Computed values

## Cr1 O4 Zr1 in P2/c, #13, at 600 K
r²SCAN+U results
frequency ω at which the normalized cumulative κ_L of 100 nm grains reaches 50%: 122 1/cm
frequency ω at which the normalized cumulative κ_L of 100 nm grains reaches 90%: 405 1/cm

## H2 Mn2 O6 S1 in C2/c, #15, at 300 K
r²SCAN+U results
frequency ω at which the normalized cumulative κ_L of 100 nm grains reaches 50%: 66 1/cm
frequency ω at which the normalized cumulative κ_L of 100 nm grains reaches 90%: 188 1/cm

## Cl3 Nd3 O6 U1 in P6_3/m, #176, at 300 K
DFT-r2SCAN results
frequency ω at which the normalized cumulative κ_L of 100 nm grains reaches 50%: 58 1/cm
frequency ω at which the normalized cumulative κ_L of 100 nm grains reaches 90%: 424 1/cm

## MgMnP4O12 in C2/c, at 300 K
r²SCAN+U results
frequency ω at which the normalized cumulative κ_L of 100 nm grains reaches 50%: 64 1/cm
frequency ω at which the normalized cumulative κ_L of 100 nm grains reaches 90%: 295 1/cm

## 4H-GaSe, at 600 K
r²SCAN+rVV10 results
frequency ω at which the normalized cumulative κ_L of 100 nm grains reaches 50%: 63 1/cm
frequency ω at which the normalized cumulative κ_L of 100 nm grains reaches 90%: 107 1/cm

## TiSb3S8 in R-3m, at 300 K
r²SCAN+rVV10 results
frequency ω at which the normalized cumulative κ_L of 100 nm grains reaches 50%: 52 1/cm
frequency ω at which the normalized cumulative κ_L of 100 nm grains reaches 90%: 145 1/cm

## As1 In1 O1 Sr1 in P6_3mc, #186, at 600 K
DFT-r2SCAN results
frequency ω at which the normalized cumulative κ_L of 100 nm grains reaches 50%: 62 1/cm
frequency ω at which the normalized cumulative κ_L of 100 nm grains reaches 90%: 132 1/cm

## L21 Fe2TiGe, at 600 K
DFT-r2SCAN results
frequency ω at which the normalized cumulative κ_L of 100 nm grains reaches 50%: 180 1/cm
frequency ω at which the normalized cumulative κ_L of 100 nm grains reaches 90%: 286 1/cm

## Ta2 Te3 in C2/m, #12, at 600 K
r²SCAN+rVV10 results
frequency ω at which the normalized cumulative κ_L of 100 nm grains reaches 50%: 40 1/cm
frequency ω at which the normalized cumulative κ_L of 100 nm grains reaches 90%: 113 1/cm

## Rh2 Te4 Zn1 in Fd-3m, #227, at 600 K
r²SCAN+rVV10 results
frequency ω at which the normalized cumulative κ_L of 100 nm grains reaches 50%: 48 1/cm
frequency ω at which the normalized cumulative κ_L of 100 nm grains reaches 90%: 115 1/cm

## Ag1 Cs2 S4 V1 in Fddd, #70, at 300 K
r²SCAN+rVV10 results
frequency ω at which the normalized cumulative κ_L of 100 nm grains reaches 50%: 31 1/cm
frequency ω at which the normalized cumulative κ_L of 100 nm grains reaches 90%: 99 1/cm

## 1:2 ordered perovskite Ba3CoTa2O9, at 600 K
r²SCAN+U results
frequency ω at which the normalized cumulative κ_L of 100 nm grains reaches 50%: 83 1/cm
frequency ω at which the normalized cumulative κ_L of 100 nm grains reaches 90%: 348 1/cm